Calculated properties

At the r²SCAN+rVV10 with HSE06 band edges level, S on the Br site (S_{Br}) in WOBr4 (I4, No. 79) shows a number of unpaired spins in charge state 0 of 1 and a number of unpaired spins in charge state -1 of 0.00. At the r2SCAN level, BaY2Mg9 (R-3m, No. 166) shows a shear elastic modulus of 23.2 GPa, a Young's modulus (Y) of 57.2 GPa, a transverse contraction ratio of 0.23, a bulk modulus of elasticity of 36.0 GPa and a universal anisotropy index A^U of 0.07. At the r²SCAN+rVV10 level, the Pd7Se4(100) (P21212)/Ag2ZnSnS4(103) (I-42m) interface shows a potential step due to the interface dipole of -0.12 eV. At the r²SCAN+rVV10 level, Ba6IrS2Br3 (C2/m, No. 12) shows a net magnetization of 0.00 μ_B/atom. According to r2SCAN, BaSrZrO4 (I4mm, No. 107) has a polaronic electron mass of 2.4 m₀. According to r²SCAN+SOC, Sr3Mn2ZrO9 (P-3m1, No. 164) has a mL(Mn) with spins along the c direction of -0.015 μ_B and an orbital moment μL of Mn for spins parallel to the a axis of -0.015 μ_B. At the r²SCAN+rVV10 level, KCeAuS3 (Cmcm, No. 63) shows an EFG Vzz (Au) of -18.1 ×10²¹ V/m², an EFG asymmetry parameter η at the Au site of 0.25, an Au NQCC (absolute value) of 240 MHz and an Au NQR frequency ν_NQR (highest line) of 121 MHz. According to r2SCAN, Cs3Hg2CdF9 (P-3m1, No. 164) has an EFG Vzz (Hg) of -0.23 ×10²¹ V/m², an EFG asymmetry parameter η at the Hg site of 0.00, a Hg NQCC (absolute value) of 2.17 MHz and a Hg NQR frequency ν_NQR (highest line) of 1.08 MHz. According to r²SCAN+rVV10, hcp Dy (remark: 4f moments left out) has a μ_spin(Dy) of 0.34 μ_B. Measurements on it find an ordered moment of 9.5 μB (for Dy, same in ferromagnetic and helical states, neutron diffraction). According to r²SCAN+U shifted to the HSE06 gap, CeScCl5 (P21/m, No. 11) has a direct absorption coefficient at 589 nm of 12 per μm. At the r²SCAN+SOC level, Hf6MnBi2 (P-62m) shows a MCA constant of 1.41 MJ/m³ and a MCA energy of 1.7 meV per magnetic atom. At the r2SCAN level, SrGaH5 (Pnma, No. 62) (at 300 K) shows a κL along b of 3.4 W/m·K and a κph ∥ c of 1.6 W/m·K.